r2SCAN+rVV10 run on TiN (100), bare, reaction C2F3O2* + H2 → CF3COOH + H* at a full inhibitor layer of CF3COOH (bound by CF3COOH → C2O2F3* + ½ H2; 5.6 per nm²), 1.78 nm² cell (remark: this method missed its lab check on layers' densities and losses; a higher saddle may lie on the way) finished: surface reaction barrier starting from the adsorbed state = 1.57 eV, ΔE‡ relative to the separated reactants = 1.54 eV
ωB97M-V//r2SCAN+rVV10 run on bare amorphous HfO2 substrate, reaction Ru(EtCp)2 → Ru(EtCp)* + EtCp* (Ru(EtCp)2 = bis(ethylcyclopentadienyl)ruthenium), 1.19 nm² cell (remark: r2SCAN+rVV10 missed its lab check on barriers; a lower path may exist; crowded by its periodic images; one patch of a glass that a learned potential made) finished: surface reaction barrier starting from the adsorbed state = 2.65 eV
rev-vdW-DF2//r2SCAN+rVV10 run on a-SiO2 with a surface OH coverage of 4.1 per nm², reaction O-H* + Mn(iPr-amd)2 → O-Mn(iPr-amd)* + HiPr-amd (Mn(iPr-amd)2 = bis(N,N'-diisopropylacetamidinato)manganese) at a full inhibitor layer of (dimethylamino)trimethylsilane (bound by SiMe3(NMe2) + H* → SiC3H9* + C2H7N; 2.8 per nm²), less one molecule per cell,, 1.45 nm² cell (remark: not checked against measurements; crowded by its periodic images; one patch of a glass that a learned potential made; the slab has a lower form) finished: surface reaction barrier starting from the adsorbed state = 0.79 eV
ωB97M-V//r2SCAN+rVV10 run on β-Si3N4(0001) with 6.0 OH and 6.0 NH per nm², carrying the product of O-H* + Ru(EtCp)(NC4H4) → O-Ru(EtCp)* + pyrrole, reaction Ru(EtCp)* + H2 → RuH(EtCp)* + H* (with that H on an atom that held the fragment), 1.50 nm² cell (remark: not checked against measurements; the slab has a lower form) finished: surface reaction barrier starting from the adsorbed state = 1.09 eV, ΔE‡ relative to the separated reactants = 0.51 eV, reaction energy from the separated reactants to the adsorbed products = -0.21 eV